Simulation summary

crystal; space group; system; method; result
RhInBi; F-43m; (110) surface, 20.5 Å film; r²SCAN; work function 4.36 eV
ordered Hf0.25Zr0.25Ti0.5Se2; C2/m; two-dimensional structure, 2 layers thick; r2SCAN+D3(BJ); cleavage energy 0.41 J/m2